Computed values

Task: estimate the r2SCAN meta-GGA result for iron diantimonide [Pnnm, orthorhombic].
Answer: largest local moment 2.16 μ_B, magnetic polarization J 0.08 T, abs(P(E_F)) 21 % and energy advantage of parallel spin alignment over the best alternative arrangement -17 meV per magnetic atom

Task: estimate the r2SCAN+rVV10 result for Ba2Ca3Sb3 [P6_3/mcm, hexagonal].
Answer: largest local moment 0.05 μ_B and magnetic polarization J 0.00 T

Task: estimate the r2SCAN meta-GGA result for Co2NiGe3 [Pnma, orthorhombic].
Answer: largest local moment 0.88 μ_B

Q: What does r2SCAN meta-GGA give for Rb2LiGdH6 [Fm-3m, cubic]?
A: The largest local moment is 6.84 μ_B, the magnetic polarization J is 0.00 T and the energy advantage of parallel spin alignment over the best alternative arrangement is -1 meV per magnetic atom.